trigonal vanadium tin selenide VSnSe4 in P-3m1, No. 164, -1.2% (0001) biaxial strain by PBE+D3(BJ) → calculated bandgap energy 0.00 eV
tetragonal Cu-Rh-Al compound CuRhAl2 in P4/mmm, No. 123, at p = 12 GPa by DFT (PBE) → calculated bandgap energy 0.00 eV
SnSi7C5Ge3 in Pm, +1.5% biaxial strain in the (010) plane by DFT (PBEsol) → calculated bandgap energy 0.00 eV
trigonal Zn2SeTe in P3m1, No. 156, strained +4.5% in shear between [11-20] and [1-100] by HSE06@PBE → calculated bandgap energy 1.07 eV; vs experiment: unstrained ZnSe0.5Te0.5 (alloy, F-43m): band gap = 2.3 eV